fluorite-type stannic oxide by DFT-PBEsol => DOS near EF (about ±0.4 eV) 0.270 states/eV per atom